DFT results

Task: estimate the DFT-r2SCAN result for the (010) facet of LiGaGe₂N₄ (#31).
Answer: surface energy γ 1.42 J/m^2

Q: What does DFT-r2SCAN give for the (100) facet of sodium niobate (phase Q)?
A: The surface energy γ is 0.85 J/m^2.

Task: estimate the r²SCAN+rVV10 result for the (110) facet of Ga₂TeSe₂ (#44).
Answer: surface energy γ 0.39 J/m^2

Q: What does DFT-r2SCAN give for the (310) facet of ThFe₄Sb₁₂ (#204) (non-spin-polarized) (remark: may be polar)?
A: The surface energy γ is 1.08 J/m^2.

Task: estimate the DFT-r2SCAN result for the (100) surface of BaLa2S4 (I-42d) (remark: may be polar).
Answer: surface energy γ 0.89 J/m^2

Q: What does DFT-r2SCAN give for the (110) facet of Fe₃Ge₄Sb₃ (#229) (remark: may be polar)?
A: The surface energy γ is 0.78 J/m^2.

Task: estimate the r²SCAN+rVV10 result for the (101) facet of (C₂H₆)(CH₄)(HCl)₂(PBrF₂) (#1) (remark: perhaps lowered by a distortion).
Answer: surface energy γ 0.07 J/m^2

Task: estimate the DFT-r2SCAN result for the (010) facet of GaAlSiO₄ (#33).
Answer: surface energy γ 0.86 J/m^2

Task: estimate the r²SCAN+rVV10 result for the (111) facet of In₂AsP (#115).
Answer: surface energy γ 0.95 J/m^2

Q: What does DFT-r2SCAN give for the (111) facet of Zr₄Pt₂N (#227)?
A: The surface energy γ is 2.12 J/m^2.

Task: estimate the r²SCAN+rVV10 result for the (10-1) surface of Ba2LaAg5Se6 (C2/m).
Answer: surface energy γ 0.58 J/m^2

Q: What does DFT-r2SCAN give for the (022̄1) facet of paraelectric lithium tantalate?
A: The surface energy γ is 1.29 J/m^2.

Task: estimate the r²SCAN+rVV10 result for the (202̄1) facet of Rh₃Ge₂Sb (#191) (remark: perhaps lowered by a distortion).
Answer: surface energy γ 1.32 J/m^2

Task: estimate the DFT-r2SCAN result for the (102) surface of PtS (P42/mmc) (remark: may be polar).
Answer: surface energy γ 1.19 J/m^2

Task: estimate the r²SCAN+rVV10 result for the (001) facet of K₂HgZn₂SnTe₆ (#15).
Answer: surface energy γ 0.25 J/m^2

Task: estimate the DFT-r2SCAN result for the (221) facet of Li₃Al (#221).
Answer: surface energy γ 0.50 J/m^2

Task: estimate the DFT-r2SCAN result for the (101̄0) facet of NaGa₄N₄H (#156) (remark: may be polar).
Answer: surface energy γ 1.57 J/m^2

Q: What does r²SCAN+rVV10 give for the (103) facet of KBeAlAsP (#44) (remark: may be polar)?
A: The surface energy γ is 0.61 J/m^2.

Task: estimate the r²SCAN+rVV10 result for the (112̄1) facet of InGe₂O₆ (#162) (remark: may be polar).
Answer: surface energy γ 1.26 J/m^2

Task: estimate the DFT-PBEsol result for the (201̄) facet of Sc₄SbI₅ (#12).
Answer: surface energy γ 0.23 J/m^2

Task: estimate the DFT-r2SCAN result for the (310) surface of KSr3Ta4O12 (Im-3).
Answer: surface energy γ 1.23 J/m^2

Q: What does r²SCAN+rVV10 give for the (011̄1) facet of Be₂HgP₂ (#164) (remark: perhaps lowered by a distortion)?
A: The surface energy γ is 0.55 J/m^2.

Q: What does r²SCAN+rVV10 give for the (112̄0) facet of Be₇SnTe₈ (#156)?
A: The surface energy γ is 0.50 J/m^2.

Task: estimate the DFT-r2SCAN result for the (120) facet of CaCoO₃ (#62).
Answer: surface energy γ 0.97 J/m^2

Task: estimate the DFT-r2SCAN result for the (120) facet of Ti₅Si₄ (#62).
Answer: surface energy γ 2.12 J/m^2

Q: What does DFT-r2SCAN give for the (21-31) surface of BaHg5 (P6/mmm) (remark: perhaps lowered by a distortion)?
A: The surface energy γ is 0.40 J/m^2.

Task: estimate the DFT-r2SCAN result for the (211) surface of PbZrO3 (Imma).
Answer: surface energy γ 1.01 J/m^2

Q: What does DFT-r2SCAN give for the (20-1) surface of SiO2 (C2)?
A: The surface energy γ is 2.17 J/m^2.
Experimentally, SiO2 (phase not stated) has a mean surface energy of 0.2577 J/m² (powder, filler surface in air, sum of dispersion and polar components, gravimetric wetting measurement).

Q: What does r²SCAN+rVV10 give for the (110) facet of ZnIn₂GeN₄ (#121)?
A: The surface energy γ is 1.88 J/m^2.

Q: What does DFT-r2SCAN give for the (11-20) surface of SrPb2Ge2O7 (R-3c)?
A: The surface energy γ is 0.63 J/m^2.

Task: estimate the r²SCAN+rVV10 result for the (110) facet of In₄Se (#87) (remark: perhaps lowered by a distortion).
Answer: surface energy γ 0.41 J/m^2

Q: What does r²SCAN+U+rVV10 give for the (011̄2) facet of Ba₂SrNi₃O₉ (#167) (non-spin-polarized)?
A: The surface energy γ is 1.06 J/m^2.